Computed values

ωB97M-V/SMD//B3LYP-D4 with no outer waters run on [Pb(C2O4)2]²⁻(aq), distorted pyramidal, with the ion at the apex, singlet, ligand bound by 4 carboxyl O; ligand, in any protonation state: oxalate finished: smallest Pb–O_carboxyl WBI = 0.26, highest Pb–O(carboxyl) Wiberg bond order = 0.33